Simulation summary

Calculations on a Zn atom (bonded to 4 O at 1.97 to 2.07 Å) in melt-quenched amorphous InGaZnO4 (quench rate 3 K/ps) (defect-free, quenched sample 8) with LAK on r2SCAN geometries (remark: such values missed their lab check; a learned potential made the glass) yield a ⁶⁷Zn quadrupolar coupling constant C_Q of 25.3 MHz. Calculations on a Zn atom (bonded to 4 O; 3.98 Å from the defect) at interstitial H (charge +1; as a hydroxyl; nearest metals In at 2.7 Å, Ga at 2.9 Å, In at 2.9 Å, Ga at 3.2 Å and Ga at 3.3 Å) in amorphous 1:2:1 indium-gallium-zinc oxide with HSE06 on r2SCAN geometries (remark: such values missed their lab check; a learned potential made the glass; includes a lasting rearrangement of the glass; the sign means little, as η is near 1) yield a ⁶⁷Zn quadrupolar coupling constant C_Q of 13.3 MHz. Calculations on a Zn atom (bonded to 4 O at 1.93 to 2.05 Å) (the lower in coupling of 2 such) in amorphous 1:1:2 indium-gallium-zinc oxide (defect-free, quenched sample 5) with r2SCAN with semicore states (remark: such values missed their lab check; a learned potential made the glass) yield a ⁶⁷Zn quadrupolar coupling constant C_Q of -14.9 MHz. With LAK on r2SCAN geometries, we obtain for a Zn atom (bonded to 4 O; 3.37 Å from the defect) at an O vacancy (charge +2; the missing O was bonded to 1 In and 3 Zn; nearest metals Zn at 2.2 Å, In at 2.4 Å, Zn at 2.8 Å, Ga at 3.0 Å and Zn at 3.0 Å) in amorphous 1:3:6 indium-gallium-zinc oxide (remark: such values missed their lab check; a learned potential made the glass) a ⁶⁷Zn quadrupolar coupling constant C_Q of -15.1 MHz. With HSE06 on r2SCAN geometries, we obtain for a Zn atom (bonded to 4 O at 1.93 to 2.00 Å) in amorphous 1:3:2 indium-gallium-zinc oxide (defect-free, quenched sample 7) (remark: such values missed their lab check; a learned potential made the glass) a ⁶⁷Zn quadrupolar coupling constant C_Q of 15.1 MHz. Calculations on a Zn atom (bonded to 3 O and 1 H; to 4 O without the defect; 1.72 Å from the defect) at an O vacancy holding one H (charge -1; as H on metal; the missing O was bonded to 1 In and 2 Zn; nearest metals Zn at 1.9 Å, Zn at 1.9 Å, In at 2.5 Å, Zn at 3.0 Å and Ga at 3.1 Å) in amorphous 1:1:4 indium-gallium-zinc oxide with DFT-r2SCAN (remark: such values missed their lab check; a learned potential made the glass; metals trap two of the electrons, and in HSE06 such forms are almost never as stable as charge +1; includes a lasting rearrangement of the glass; the sign means little, as η is near 1) yield a ⁶⁷Zn quadrupolar coupling constant C_Q of 14.8 MHz and an electric field gradient asymmetry parameter of 0.96. With DFT-r2SCAN, we obtain for a Zn atom (bonded to 4 O; 4.00 Å from the defect) at an O vacancy (charge 0; the missing O was bonded to 1 In and 3 Zn; nearest metals Zn at 1.4 Å, Zn at 1.8 Å, In at 2.0 Å, Zn at 2.5 Å and Zn at 3.1 Å) in amorphous In-Zn-O with In:Zn = 1:3 (remark: such values missed their lab check; a learned potential made the glass; the structure isn't a minimum in HSE06) a ⁶⁷Zn quadrupolar coupling constant C_Q of -12.4 MHz and an electric field gradient asymmetry parameter of 0.89. Calculations on a Zn atom (with a share of the trapped electrons; neighbours O at 1.88, 1.99 and 2.09 Å; nearest metal Zn at 2.49 Å; 1.83 Å from the defect) at an O vacancy (charge 0; the missing O was bonded to 1 Ga and 3 Zn; nearest metals Zn at 1.3 Å, Zn at 1.6 Å, Zn at 1.8 Å, Ga at 2.3 Å and Zn at 3.3 Å) in amorphous Ga-Zn-O with Ga:Zn = 1:5 with DFT-r2SCAN (remark: such values missed their lab check; a learned potential made the glass) yield a ⁶⁷Zn quadrupolar coupling constant C_Q of -14.0 MHz and an electric field gradient asymmetry parameter of 0.57. Calculations on a Zn atom (bonded to 4 O; 3.54 Å from the defect) at an O vacancy (charge 0; the missing O was bonded to 2 In and 2 Zn; nearest metals Zn at 1.7 Å, In at 2.0 Å, Zn at 2.3 Å, In at 2.5 Å and In at 3.2 Å) in amorphous 3:1:2 indium-gallium-zinc oxide with HSE06 on r2SCAN geometries (remark: such values missed their lab check; a learned potential made the glass; it may ionize in a larger cell) yield a ⁶⁷Zn quadrupolar coupling constant C_Q of 21.5 MHz. With DFT-r2SCAN, we obtain for a Zn atom (bonded to 5 O; 3.89 Å from the defect) at interstitial H (charge -1; as H on metal; nearest metals In at 1.9 Å, In at 2.0 Å, In at 2.7 Å, In at 2.9 Å and In at 3.4 Å) in amorphous In-Zn-O with In:Zn = 5:1 (remark: such values missed their lab check; a learned potential made the glass; usually not the lowest form at this charge; includes a lasting rearrangement of the glass) a ⁶⁷Zn quadrupolar coupling constant C_Q of -15.2 MHz and an electric field gradient asymmetry parameter of 0.43. With HSE06 on r2SCAN geometries, we obtain for a Zn atom (bonded to 5 O; to 4 O without the defect; 3.60 Å from the defect) at an O vacancy holding two H (charge 0; as two H on metals; the missing O was bonded to 3 In; nearest metals In at 2.0 Å, In at 2.4 Å, In at 2.5 Å, In at 2.6 Å and In at 3.1 Å) in amorphous 5:1:6 indium-gallium-zinc oxide (remark: such values missed their lab check; a learned potential made the glass; includes a lasting rearrangement of the glass) a ⁶⁷Zn quadrupolar coupling constant C_Q of 14.5 MHz. With HSE06 on r2SCAN geometries, we obtain for a Zn atom (bonded to 3 O and 1 H; to 4 O without the defect; 1.72 Å from the defect) at an O vacancy holding two H (charge 0; as two H on metals; the missing O was bonded to 1 In, 1 Ga and 2 Zn; nearest metals Zn at 2.0 Å, Zn at 2.0 Å, Ga at 2.5 Å, In at 2.8 Å and Zn at 3.1 Å) in amorphous 2:1:2 indium-gallium-zinc oxide (remark: such values missed their lab check; a learned potential made the glass; includes a lasting rearrangement of the glass) a ⁶⁷Zn quadrupolar coupling constant C_Q of -15.2 MHz. With LAK on r2SCAN geometries, we obtain for a Zn atom (bonded to 4 O; 3.34 Å from the defect) at interstitial H (charge -1; as H on metal; nearest metals Zn at 1.7 Å, In at 1.8 Å, Zn at 2.5 Å, In at 2.8 Å and Zn at 3.3 Å) in amorphous In-Zn-O with In:Zn = 1:1 (remark: such values missed their lab check; a learned potential made the glass; usually not the lowest form at this charge) a ⁶⁷Zn quadrupolar coupling constant C_Q of -18.0 MHz. With LAK on r2SCAN geometries, we obtain for a Zn atom (bonded to 4 O at 1.93 to 2.06 Å) in amorphous Ga-Zn-O with Ga:Zn = 1:1 (defect-free, quenched sample 1) (remark: such values missed their lab check; a learned potential made the glass) a ⁶⁷Zn quadrupolar coupling constant C_Q of -15.6 MHz. With HSE06 on r2SCAN geometries, we obtain for a Zn atom (bonded to 4 O at 1.93 to 2.01 Å) (the lower in coupling of 2 such) in amorphous In-Zn-O with In:Zn = 1:5 (defect-free, quenched sample 1) (remark: such values missed their lab check; a learned potential made the glass) a ⁶⁷Zn quadrupolar coupling constant C_Q of -20.1 MHz. Calculations on a Zn atom (bonded to 6 O at 1.98 to 2.43 Å) in amorphous 5:1:3 indium-gallium-zinc oxide (defect-free, quenched sample 1) with LAK on r2SCAN geometries (remark: such values missed their lab check; a learned potential made the glass) yield a ⁶⁷Zn quadrupolar coupling constant C_Q of -7.1 MHz. Calculations on a Zn atom (bonded to 4 O; 2.83 Å from the defect) at interstitial H (charge -1; as H on metal; nearest metals Zn at 1.6 Å, In at 2.1 Å, Ga at 2.7 Å, Zn at 2.8 Å and In at 3.2 Å) in amorphous 2:1:1 indium-gallium-zinc oxide with DFT-r2SCAN (remark: such values missed their lab check; a learned potential made the glass; usually not the lowest form at this charge; the sign means little, as η is near 1) yield a ⁶⁷Zn quadrupolar coupling constant C_Q of -10.5 MHz and an electric field gradient asymmetry parameter of 0.92. With HSE06 on r2SCAN geometries, we obtain for a Zn atom (with a share of the trapped electrons; neighbours O at 1.95, 1.98 and 1.98 Å; nearest metal Zn at 2.59 Å; 2.32 Å from the defect) at interstitial H (charge -1; as a hydroxyl; nearest metals Zn at 2.3 Å, Zn at 2.4 Å, Ga at 2.6 Å, Ga at 2.6 Å and Ga at 2.9 Å) in amorphous Ga-Zn-O with Ga:Zn = 1:2 (remark: such values missed their lab check; a learned potential made the glass; metals trap two of the electrons, and in HSE06 such forms are almost never as stable as charge +1) a ⁶⁷Zn quadrupolar coupling constant C_Q of 18.1 MHz and an electric field gradient asymmetry parameter of 0.60. With r2SCAN with semicore states, we obtain for a Zn atom (bonded to 4 O at 1.92 to 2.00 Å) in amorphous In-Ga-Zn oxide (In:Ga:Zn = 3:1:1) (defect-free, quenched sample 2) (remark: such values missed their lab check; a learned potential made the glass) a ⁶⁷Zn quadrupolar coupling constant C_Q of -16.8 MHz. Calculations on a Zn atom (bonded to 5 O at 1.97 to 2.24 Å) in amorphous 2:2:1 indium-gallium-zinc oxide (defect-free, quenched sample 5) with HSE06 on r2SCAN geometries (remark: such values missed their lab check; a learned potential made the glass) yield a ⁶⁷Zn quadrupolar coupling constant C_Q of -13.2 MHz. Calculations on a Zn atom (bonded to 4 O; 3.49 Å from the defect) at interstitial H (charge +1; as a hydroxyl; nearest metals Ga at 2.4 Å, In at 2.7 Å, Ga at 2.8 Å, In at 2.8 Å and In at 2.8 Å) in amorphous 4:2:3 indium-gallium-zinc oxide with HSE06 on r2SCAN geometries (remark: such values missed their lab check; a learned potential made the glass) yield a ⁶⁷Zn quadrupolar coupling constant C_Q of 24.8 MHz.